{"compound": "SiO₂ layer on the 4H-SiC(112̄0) surface", "system": "C atom (bonded to 1 H at 1.09 Å and 3 Si at 1.85 to 1.88 Å; bonded to the added H; 2.2 Å into the 4H-SiC from the interface) at a Si vacancy with added 2 H (charge -1; spin moment 1 μB; 2.1 Å into the 4H-SiC from the interface) in a stack", "method": "PBEsol ΔSCF on HSE06 geometries", "remark": "atoms' shifts narrowly missed their lab check; one small model of the interface; the mean of any spin-split line", "C 1s core-level shift relative to the mean binding energy inside defect-free 4H-SiC [eV]": -0.52}
{"compound": "low-cristobalite SiO₂ (101) facet terminated by single silanols at 4.9/nm²", "system": "C atom (in C6H17N2OZr; bonded to 3 H and N; C-N 1.45 Å) of the adsorbed product of the step O-Zr(NEtMe)3* + H2O → O-Zr(NEtMe)2(OH)* + HNEtMe (earlier: Zr(NEtMe)4 binds at O-H and loses NEtMe as HNEtMe), surface coverage 0.61 nm⁻²", "method": "PBEsol ΔSCF on r2SCAN+rVV10 geometries", "remark": "not checked against measurements; the product may have lower forms", "ΔE_B C 1s relative to Zr(NEtMe)4 in the gas phase, C with 3 H and N neighbours, averaged over 4 atoms [eV]": 0.35}
{"compound": "hydroxylated (0001)-oriented α-Al₂O₃ slab with 5.1 singly coordinated and 5.1 bridging OH groups per nm²", "system": "C atom (in C9H17N2Zr; bonded to 3 H and N; one of 4 alike) of the adsorbed product of the step O-H* + ZrCp(NMe2)3 → O-Zr(C5H5)(NMe2)2* + HNMe2, surface coverage 0.73 nm⁻²", "method": "r2SCAN ΔSCF on r2SCAN+rVV10 geometries", "remark": "not checked against measurements; the product may have lower forms", "C 1s core-level shift (CLS) referenced to C with 3 H and one N as bonded neighbors in an isolated ZrCp(NMe2)3 molecule [eV]": 0.86, "initial-state part of the C 1s shift (relative to C bonded to 3 H and N in gaseous ZrCp(NMe2)3) [eV]": 1.40, "final-state contribution to the C 1s core-level binding-energy shift relative to C bonded to 3 H and N in gas-phase ZrCp(NMe2)3 [eV]": -0.54}
{"compound": "OH-terminated m-ZrO₂(1̄11) (4.5 bridging OH nm⁻²)", "system": "C atom (bonded to 3 H and O; one of 4 alike) of intact adsorbed Hf(OMe)4, surface coverage 0.75 nm⁻²", "method": "HSE06 ΔSCF on r2SCAN+rVV10 geometries", "remark": "not checked against measurements; a bond of the surface opens", "C 1s ΔBE vs. C bonded to 3 H and O in Hf(OMe)4 gas [eV]": -0.72}